Calculated properties

crystal & space group & theory & magnetic moment [μB/atom] \\
\hline
Mo5Ge3C & P63/mcm & DFT (r2SCAN) & 0.00 \\